Calculated properties

LDA run on GaAlSb₂ (R3m) finished: frequency of the lowest Γ-point optical mode (negative values denote imaginary frequencies) = 46.69 cm-1
PET-OMat-S (machine-learned potential) run on ThAu₂Al₂ (P4/nmm), +1.5% biaxial strain in the (110) plane finished: frequency of the lowest Γ-point optical mode (negative values denote imaginary frequencies) = 51.37 cm-1